First-principles data

With r2SCAN+rVV10, we obtain for rhombohedral Tl₆Ti₂O₇ in #148 a bulk modulus B of 41 GPa.
With HSEsol, we obtain for monoclinic CuIn₂₃Sb₈S₄₈ in #6 a heat of formation of -0.53 eV atom⁻¹.
Calculations on the (10-10) face of hexagonal Re₇MnB₁₆ in #187 with r2SCAN yield a surface energy of 3.28 J m-2.
With the study of a defect (r2SCAN+rVV10, against HSE06's band edges, with one trapped carrier's self-interaction removed), we obtain for a lithium-for-beryllium substitution (Li_Be) in orthorhombic MgBeTe₂ in #33 a ΔE_f of the defect at midgap under optimal growth conditions for its formation of -0.23 eV.
With r2SCANh, we obtain for rhombohedral Lu₁₅Bi₁₆RhO₄₈ in #146 a theoretical E_gap with SO coupling of 2.92 eV, a ρ of 9.40 g/cc and an energy relative to the most stable decomposition products of 54 meV atom⁻¹.
With r2SCAN+rVV10, we obtain for tetragonal BiV₄O₈(AsO₄)₃ in #81 a theoretical band gap of 1.45 eV.
With r2SCAN, we obtain for cubic Zr₄Pd₃CuPb₄ in #215 a heat of formation of -0.50 eV atom⁻¹.
With r2SCAN, we obtain for Ta2Si2N5 in P63/mmc a ρ of 8.37 g/cc, an energy relative to the most stable decomposition products of 79 meV atom⁻¹, a crystal binding energy relative to isolated atoms of 6.69 eV atom⁻¹ and a N(E_F) of 0.24 per eV per atom.
Calculations on the (33-1) face of monoclinic Zn₃Se₂S in #9 with r2SCAN+rVV10 yield a surface energy of 0.60 J m-2.
With r2SCAN, we obtain for tetragonal LaPS₄ in #142 a heat of formation of -1.33 eV atom⁻¹.
Calculations on hexagonal B₄AsP₃ in #186 with r2SCAN+rVV10 yield a heat of formation of -0.38 eV atom⁻¹.
With r2SCAN, we obtain for the (530) face of orthorhombic SrNi₂Al₃ in #63 (spin polarisation off) a surface energy of 1.31 J m-2.
Calculations on the (01-18) face of rhombohedral Na₂BiNbO₆ in #148 with r2SCAN yield a surface energy of 0.59 J m-2.
Calculations on rhombohedral NiCu₅Al₄ in #166 with r2SCAN yield a ρ of 6.54 g/cc, an energy relative to the most stable decomposition products of 23 meV atom⁻¹, a crystal binding energy relative to isolated atoms of 4.16 eV atom⁻¹ and a N(E_F) of 0.22 per eV per atom.
Calculations on cubic Na₃Al₃Sb₄ in #220 with r2SCAN+rVV10 yield a V/N of 25.1 Å³/atom.
Calculations on the (0001) face of rhombohedral ordered Ga₁.₅Al₀.₅O₃ in #148 with r2SCAN yield a surface energy of 1.14 J m-2.